Computed values

DFT (PBEsol) predicts that Ga3AlP2Bi2 (P3m1) (remark: without LO-TO splitting) has a top zone-centre optical mode of 362 cm^-1.

DFT (r2SCAN) predicts that K2GaF5 (potassium gallium fluoride) (P4/mmm) (remark: without LO-TO splitting) has a top zone-centre optical mode of 541 cm^-1.

DFT (PBEsol) gives AgAsLu2Se2 (I-4m2) (remark: without LO-TO splitting) a top zone-centre optical mode of 203 cm^-1.

DFT (PBEsol) gives BaCaSr4In2O2 (I4/mmm) (+3.38% shear strain between [001] and [100]) (remark: without LO-TO splitting) a top zone-centre optical mode of 302 cm^-1.

DFT (r2SCAN) gives the Pt-Co-Al compound Pt2CoAl3 (P4/mmm) (+1.5% uniaxial strain along [110], other dimensions held) (remark: without LO-TO splitting) a top zone-centre optical mode of 348 cm^-1.

DFT (r2SCAN) gives Hf2ZrN (hafnium zirconium nitride) (Cmmm) (remark: without LO-TO splitting) a top zone-centre optical mode of 616 cm^-1.

DFT (r2SCAN) predicts that ordered BeCd0.25Zn0.75Te2 (P3m1) (remark: without LO-TO splitting) has a top zone-centre optical mode of 483 cm^-1.

MACE-MPA-0 (machine-learned potential) gives the W-Ru-Ni compound WRu2Ni (P4/mmm) (on the lattice of NbRu2Ni) (remark: without LO-TO splitting) a top zone-centre optical mode of 182 cm^-1.